Crystal  Space group  Case  Method  Computed bandgap bowing coefficient b [eV]
Cu0.333Ag2.667AsS4  Pmn2_1  disordered solid solution  hybrid DFT (HSE06)  0.23
Ba3Bi0.75Sb0.25N  P6_3/mmc  disordered solid solution  hybrid DFT (HSE06)  0.01